## BPt₂Sr(112̄2) surface [P6₂22, no. 180]
r2SCAN results
E_surf: 1.15 J/m^2

## Ir₂W(100) surface [Pnma, no. 62]
r2SCAN results
E_surf: 3.30 J/m^2

## Bi₂O₅S(101) surface [P1, no. 1]
r2SCAN results
remark: may be polar
E_surf: 0.57 J/m^2

## molybdenum diphosphide(021) surface [Cmc2₁, no. 36]
r2SCAN results
E_surf: 1.61 J/m^2